| compound | space group | case | method | result |
|---|---|---|---|---|
| HfLaMg<sub>6</sub> | #123 | - | DFT-PBEsol | bulk modulus 45 GPa |
| CdPbSe<sub>2</sub> | #26 | - | DFT-HSE06 | calculated smallest direct gap 2.418 eV |
| GaNiTi<sub>2</sub> | #123 | - | DFT-PBEsol | elastic constant C13 128.0 GPa; elastic constant C33 209.5 GPa; elastic constant C44 94.48 GPa; Drude plasma energy (mean over directions) 4.087 eV; Drude plasma energy (in the basal plane) 4.019 eV; Drude plasma energy (along c) 4.220 eV |
| C<sub>2</sub>SiTi | #156 | - | PET-OMAD-S (machine-learned potential) | lowest optical phonon at the zone centre (negative if imaginary) 193.2 cm⁻¹; mean lattice thermal conductivity at 300 K 80.07 W/(m K); lattice thermal conductivity across the c axis at 300 K 94.62 W/(m K); lattice thermal conductivity along the c axis at 300 K 50.98 W/(m K); mean lattice thermal conductivity at 300 K with a single isotope of each element 86.15 W/(m K) |
| Mg<sub>2</sub>Pb<sub>3</sub>S<sub>3</sub>Se<sub>2</sub> | #160 | - | DFT-HSE06 | calculated band gap 1.03 eV |
| Sr2Ca2Bi2S | I4/mmm | - | DFT-PBEsol | formation energy -1.30 eV per atom |
| Ga5AlN6 | C222 | - | WC | calculated smallest direct gap 2.187 eV |
| Ca<sub>2</sub>In<sub>2</sub>S<sub>5</sub> | #164 | biaxially strained by -0.8% in the (0001) plane | r2SCAN+D3(BJ) | energy relative to the unstrained cell 1.013 meV/atom; mean in-plane stress, positive in tension -0.824 GPa |